First-principles data

1. a stack of MoSe2, WSe2 and WSe2 (bottom to top) in AbA CaC BcB stacking, sites lettered from the bottom, anions in capitals, strained to a common lattice: DFT (LDA) (remark: not checked against measurements) in-plane lattice constant 3.250 angstrom, out-of-plane potential difference (top minus bottom, in vacuum) 178.9 mV, 2D polarization Pz (+z upward, normal to the layers) 1.584 pC/m
2. amorphous Al2O3 bearing 7.2 fluorine atoms per square nanometer, B atom (in BCl2; bonded to 2 Cl, and to O of the surface) of reacted BCl3 (split into BCl2 (on O) and Cl (on Al)), areal coverage of 0.90 per square nanometer: PBEsol ΔSCF on r2SCAN+rVV10 geometries (remark: not checked against measurements; one small patch, and a learned potential made the glass; the surface is metastable, as it has a lower form; other products may be lower) shift in B 1s core ionisation energy relative to boron attached to 3 Cl in BCl3 gas -0.80 eV
3. layer of surface-bound OH on (010)-oriented NiSi with nickel–silicon termination (unit cell with b < a < c), slab area 1.16 × 10⁻¹⁴ cm² per cell: r2SCAN+rVV10//rev-vdW-DF2 (remark: not checked against measurements; the surface itself rearranges) E_f per adsorbate at 8.7 nm⁻² (average, referenced to H2O(g) and H2(g)) -1.36 eV, E_f per adsorbate at 10.4 nm⁻² (average, referenced to H2O(g) and H2(g)) -1.20 eV, E_f per adsorbate at 12.1 nm⁻² (average, referenced to H2O(g) and H2(g)) -1.08 eV
4. In,Ta-codoped polar orthorhombic Hf0.5Zr0.5O2 (Pca2₁) with 6.25% In and 6.25% Ta on the cation sites, zero stress, one Hf14Zr14In2Ta2O64 special quasirandom structure (SQS): DFT (LDA) (remark: not checked against measurements) mean optical dielectric constant 5.37
5. Σ11 (995)/(-3 -3 13) ATGB (tilt axis [1-10]) in fcc-Cu: RPBE (remark: not checked against measurements; the work of separation may be too high; may not be converged; may depend on the cell's size) work of separation of the interface 2.11 J/m²
6. chlorine incorporated in place of oxygen in an amorphous oxide of In, Ga and Zn in the atomic ratio 2:1:2, O site with Ga–O = 1.82 Å and In–O = 2.17, 2.27, 2.31 Å before defect formation: HISS (remark: a learned potential made the glass; not checked against measurements; one site in one model) (-/+) charge transition level below the CBM -0.80 eV
7. reaction Os(OH)(g) → Os(g) + OH(g): B2GP-PLYP-D3(BJ)//ωB97X-D3(BJ) (remark: not checked against measurements; includes a large, rough spin-orbit shift) bond dissociation energy D_0 3.63 eV
8. CH3-functionalized a-SiO2 with 4.1 Si-CH3 sites per nm², Cl atom (bonded to Ta; Cl-Ta 2.31 Å; one of 4 alike) of intact adsorbed TaCl5, areal coverage of 0.69 per square nanometer: r2SCAN ΔSCF on r2SCAN+rVV10 geometries (remark: not checked against measurements; one small patch, and a learned potential made the glass) Cl 2p3/2 core-level shift relative to Cl bonded to Ta in gas-phase TaCl5 (heavy-atom neighbor at 2.27 Å) -2.12 eV, initial-state part of the Cl 2p3/2 shift (relative to Cl bonded to Ta in gaseous TaCl5, 2.27 Å from its heavy neighbour) -1.31 eV, final-state (screening) part of the Cl 2p3/2 shift (relative to Cl bonded to Ta in gaseous TaCl5, 2.27 Å from its heavy neighbour) -0.81 eV
9. Mo [Im-3m, cubic], free-standing (110) slab, 0.45 nm thick,, d = 2 ML, current parallel to [1-1-1], T = 300 K: RPBE on rescaled r2SCAN geometries (remark: not checked against measurements) ballistic conductance per width G/W at -0.2 eV relative to the Fermi level 9.97 G₀/nm, ballistic conductance per width G/W at -0.1 eV relative to the Fermi level 10.1 G₀/nm, ballistic conductance per width G/W at +0.1 eV relative to the Fermi level 10.3 G₀/nm, ballistic conductance per width G/W at +0.2 eV relative to the Fermi level 10.5 G₀/nm
10. NO adsorbed on the Ir(211) surface: rev-vdW-DF2 (remark: this method missed its lab check) binding energy to the surface (negative if bound) -2.93 eV, formation energy taking NH3(g), H2O(g) and H2(g) as reference states 1.28 eV
11. zincblende AlP, Sn on the P site, in the q = -1 charge state: DFT-PBEsol shortest Sn–Al distance around Sn (×4) 2.52 angstrom, k_stretch(Sn–Al) for the 4 nearest Al atoms 7.9 eV/Å²
12. unsupported (-101) nanosheet comprising 5 cationic layers of m-Hf0.5Zr0.5O2 (P21/c), Hf planes alternating with Zr planes, no capping or adsorbates: r2SCAN+rVV10 (remark: the same calculation in HSE06 missed its lab check; the k-mesh can miss a band edge) IP (bulk VBM, higher-vacuum-level side) 7.10 eV, ionisation energy I from bulk Ev at the face with lower E_vac 7.06 eV
13. aqueous cleavage of the In-O bond of In(OH)2(H2O)-OSn(OH)3 (a cluster model of an oxide of In, Ga, Zn or Sn, such as IGZO or ITO) by HF, 3 additional explicit H₂O, etchant at 1 mol L⁻¹, path starting with binding of the new group at the metal center: LC-ωPBE-D3(BJ)/SMD//B3LYP-D4 (remark: this method missed its lab check; the metal has fewer neighbors than in many solids, so may react far more easily than its film; the metal may hold too few waters; ωB97M-V's barriers on metals are below measured ones; forms with a further bridge, which can be much lower, were left out) overall free-energy barrier ΔG‡ (25 °C, largest climb from the reactants or any earlier minimum) 49.7 kJ mol⁻¹, log10 k (Eyring, per bond, k in s⁻¹, 25 °C, 1 M etchant) 4.1
14. polar orthorhombic (Pca21) HfO2 with Si on 6.25% of the cation sites, (001)-oriented film at -1% biaxial strain, single Hf30Si2O64 special quasirandom structure: DFT-PBEsol (remark: not checked against measurements) cell parameter a 5.212 angstrom, b 4.938 angstrom, cell length c 5.045 angstrom
15. ligand dissociation step on Al-terminated gamma-TiAl(110) (Al(CH3CH(CH3)O)(C2H5)2* → Al(C2H5)2* + CH3CH(CH3)O*): harmonic transition-state theory on rev-vdW-DF2 (remark: this method missed its lab check on barriers; a reactant or product has no intact minimum) log10(kf/s⁻¹) at 200 °C 4.8, log10(kf/s⁻¹) at 300 °C 6.2, log10(kf/s⁻¹) at 400 °C 7.3, log10 γ at 300 °C, γ = reaction probability per gas-surface collision 0.0
16. bare a-InGaZnO4, O atom (bonded to O, In and Zn of the surface) of adsorbed atomic O, areal coverage of 0.86 per square nanometer: r2SCAN ΔSCF on r2SCAN+rVV10 geometries (remark: not checked against measurements; one small patch, and a learned potential made the glass; a bond of the surface opens) initial-state contribution to the O 1s core-level shift relative to O bonded to 2 H in gas-phase H2O 2.42 eV
17. gas-phase oxidative addition Ru(CH3)Cp(CO) + Si2H6 → Ru(SiH3)2(CH3)Cp(CO): PBE0-D3(BJ)//ωB97X-D3(BJ) (remark: the same calculation in ωB97M-V missed its lab check on transition metals' reaction enthalpies) ΔrH(298 K) -188.4 kJ mol⁻¹
18. Si dangling bond (backed by two N and one O) with added H near the interface of Si4O5N2 on Si(001), within non-crystalline Si4O5N2, 1.9 Å from interface no. 1: hybrid DFT (HSE06) (remark: one site in one model) net spin magnetic moment in charge state 0 0.00 μ_B
19. [Fe(NH2OH)2(H2O)4]²⁺ complex in water, octahedral, quintet, ligand bound by 2 O on N, protonated at amine N ×2; ligand, in any protonation state: hydroxylamine: B3LYP-D4/C-PCM with 12 explicit outer waters mean bond length from Fe to the ligand's O on N 2.122 Å, d_avg(Fe–OH₂) 2.192 angstrom, total number of HBs donated to the outer solvating waters 11, number of HOH···solute hydrogen bonds from the outer waters 5
20. C2H5 adsorbed on Ru(0001): rev-vdW-DF2 q_ads (Bader) -0.26 e, ΔWF on adsorption, 1.02 nm² per adsorbate -0.53 eV, upper end of the adsorbate's harmonic vibrational spectrum 3022 1/cm
21. rock salt-type AlN:Ga (16.7% of cations), zero stress, one Al40Ga8N48 special quasirandom structure (SQS): DFT (LDA) (remark: the same calculation in HSE06 missed its lab check) calculated electronic band gap (counting any defect levels) 3.46 eV
22. the gas-phase dissociative ionization e⁻ + GeHMeCl → GeHCl⁺ + CH3 + 2 e⁻: r2SCAN-D4//ωB97X-D3(BJ) (remark: not checked against measurements) thermochemical threshold Eth(0 K) 11.01 eV
23. isolated neutral H–Sr atom pair, most stable electronic state found within the spin-unrestricted approach: scalar-relativistic r2SCAN N↑ − N↓ at 0.35 Å separation 1, N↑ − N↓ at 0.4 Å separation 1, N↑ − N↓ at 0.45 Å separation 1, N↑ − N↓ at 0.5 Å separation 1, N↑ − N↓ at 0.6 Å separation 1, N↑ − N↓ at 0.7 Å separation 1
24. N2H4* → 2 NH2* on CH2CHCH2-precovered Rh(111) (2.0 CH2CHCH2/nm²), slab area 1.01 × 10⁻¹⁴ cm² per cell: harmonic transition-state theory on rev-vdW-DF2 (remark: this method missed its lab check on clean surfaces' barriers; any barrier to entering the layer is left out) log10 γ (reaction probability per gas-phase collision with the surface, no blocking by the layer, 300 °C) 0.0
25. Ag on free-standing divacancy graphene: r2SCAN+rVV10 (remark: this method missed its lab check) −ΔE_ads at the most stable site, relative to the free atom 3.09 eV, penetration transition-state energy vs. free atom -0.98 eV, energy at the most stable site relative to bulk Ag 0.07 eV, saddle-point energy for Ag permeation through the sheet, relative to bulk Ag 2.19 eV, most favorable site energy, adatom on the perfect sheet as reference -2.82 eV, energy relative to an adatom on the pristine sheet at the transition state for passing through -0.70 eV
26. polar o-phase Hf0.5Zr0.5O2 (Pca2_1) doped with Y on 6.25% of cation sites, with 1.56% of the O sites vacant for charge compensation and a further 3.12% vacant uncompensated, zero stress, one Hf15Zr15Y2O61 special quasirandom structure (SQS): DFT-PBEsol (remark: not checked against measurements) average low-frequency dielectric constant at constant strain 24.8, mean optical dielectric constant 5.78, ε11^S (static, a = long axis) 21.4, ε22(0), electronic plus ionic, at fixed strain 26.3, low-frequency dielectric constant along [001], the polar axis, at constant strain 26.8
27. Li2AgAl [F-43m], r2SCAN structure: LAK G/A (ballistic) across (001) 0.851 ×10¹⁵ S/m², G/A (ballistic) across (110) 0.830 ×10¹⁵ S/m², G/A (ballistic) across (111) 0.860 ×10¹⁵ S/m²
28. rhombohedral LaAlO3 [R-3c], Si on Al's site: DD-RSH-CAM distance between Si and its nearest neighbor O in the +1 charge state 1.80 angstrom, off-centre displacement of the Si atom at charge +1 0.00 angstrom
29. isolated neutral Ti–La atom pair, most stable electronic state found within the spin-unrestricted approach: scalar-relativistic r2SCAN spin-squared expectation value ⟨S²⟩ at 0.3 Å 0.76, spin-squared expectation value ⟨S²⟩ at 0.35 Å 0.75, spin-squared expectation value ⟨S²⟩ at 0.4 Å 0.86, spin-squared expectation value ⟨S²⟩ at 0.45 Å 4.16, spin-squared expectation value ⟨S²⟩ at 0.5 Å 0.76, spin-squared expectation value ⟨S²⟩ at 0.6 Å 0.75
30. the gas-phase dissociative electron attachment e⁻ + SnMe2(OH) → SnMe(OH)⁻ + CH3: ωB97M-V//ωB97X-D3(BJ) (remark: not checked against measurements) thermochemical threshold Eth(0 K) 0.68 eV
31. gas-phase reaction Al(CH3CH(CH2)CH3)2Cp → AlH(CH3CH(CH2)CH3)Cp + CH3C(CH2)CH3: r2SCAN+rVV10//PBE0-D3(BJ) (remark: the same calculation in ωB97M-V missed its lab check) ΔrH(298 K) 104.9 kJ mol⁻¹
32. adsorbate-free GaN(10-10), reaction SiMe3(NMe2) → SiMe3* + NMe2* (dissociative adsorption), slab model with a 0.99 nm² lateral cell: ωB97M-V//r2SCAN+rVV10 (remark: r2SCAN+rVV10 missed its lab check on barriers) forward reaction barrier from the adsorbed state 0.46 eV, ETS − E(separated reactants) -1.38 eV, barrier for the reverse reaction 1.02 eV